First-principles data

formula, space group, system, experiment, theory, remark, result
YSi2, P6/mmm, "Ir substituting for Si, 1 in 24", -, r2SCAN, doubtful, substitution energy E_sub -3.0 eV
Hf4NiGe, No. 97, "(100) facet, film 6.5 angstroms in thickness", -, HSE06, -, electron work function 3.0 eV
CaI2, R-3m, "sheet, 2 layers", -, HSE06+D3, -, ionisation energy 7.4 eV
TiW3N4, No. 44, "neutral N self-interstitial, vs. pure elements, 32 atoms/cell", -, PBEsol, -, energy of formation 3.9 eV
Sc4GeTeSe2, No. 10, "neutral Se-site vacancy (site 2 of 2), 32 atoms/cell", -, r2SCAN, -, average outward breathing displacement of the defect's nearest neighbours 0.058 Å; displacement d_max of the most displaced host atom 0.067 Å
Y4AgAl3, -, "(110)-cut slab, approx. thickness 10 Å, Ga instead of the outermost Al", -, r2SCAN, -, electronic DOS in a window of about ±0.2 eV centered on the Fermi energy 0.670 states/eV per atom
ZrTi3Fe4, P4/mmm, "neutral Zr-on-Ti antisite (site 2 of 3), 32-atom cell", -, r2SCAN, -, average outward breathing displacement of the defect's nearest neighbours 0.044 Å; displacement d_max of the most displaced host atom 0.044 Å
Fe2AgS3, No. 64, -, -, HISS, -, electronic DOS in a window of about ±0.4 eV centered on the Fermi energy 0.172 states/eV per atom
PtPdTe3S, No. 156, -, -, HISS+SOC, -, computed E_g 0.0 eV
K2SbBr5, No. 5, "(100) facet, film 11.8 angstroms in thickness", -, rMGGAC, -, computed E_g 2.9 eV
RhPoBr, No. 12, "free-standing 2D crystal, 2 layers thick", -, rVV10, -, computed E_g 0.6 eV
TaMo, No. 139, -, -, PBEsol, -, V/N 16 Å^3/atom
Sr3Ru4Sn4, No. 217, "substitutional Pb on the Sn site, 25% Pb-doped", -, MS-PBEl, -, electronic DOS in a window of about ±0.4 eV centered on the Fermi energy 0.688 states/eV per atom
Mo3Ir, Pm-3n, -, a = 4.968 Å (A15), r2SCAN, -, unit-cell parameter a 4.973 Å
TiZr2Ga2, No. 127, -, -, r2SCAN, -, density ρ 6.467 g/cm^3; nearest-neighbor distance averaged over all atoms 2.655 Å; unit-cell parameter a 7.062 Å; c lattice constant 3.808 Å; mean interatomic distance between titanium and its 4 nearest neighbouring atoms 2.791 Å
Sr2Au2Bi, No. 65, "(110) facet, film 13.5 angstroms in thickness", -, WC, doubtful: it includes the strain energy of another functional's geometry, γ_surf 0.8 J/m^2